When the point defect Cd_Si in 4H-carborundum (4H polytype, charge -1, spin 1/2, on the hexagonal site of Si, about C1 symmetry, nucleus: Cd with 4 C at 2.13 to 2.22 Å, part of the defect, 2.22 Å from the atom with the most spin) is calculated with r²SCAN on HSE06 geometries (remark: the isotropic part lacks core polarization), the isotropic part of the hyperfine interaction with cadmium-111 is 246 MHz and the axial part (A∥ − a_iso)/2 of the cadmium-111 hyperfine interaction is -73.7 MHz.
We ran PBEsol on HSE06 geometries on Cd on Ga's site next to Cd on Ga's site in wurtzite GaN [P63mc] (charge -1, spin 1/2, about Cs symmetry, nucleus: Cd with 4 N at 2.15 to 2.19 Å, part of the defect, 2.19 Å from the atom with the most spin, the higher in isotropic coupling's size of 2 such) (remark: the isotropic part lacks core polarization) and found that its isotropic part of the hyperfine interaction with cadmium-111 is 129 MHz and its axial part (A∥ − a_iso)/2 of the cadmium-111 hyperfine interaction is -24.3 MHz.